ordered Hf0.5Ti0.5O2 [Cm, no. 8]
functional: MACE-MPA-0 (machine-learned potential)
energy relative to the C2/m order with 25% unlike pairs: -6.812 meV/atom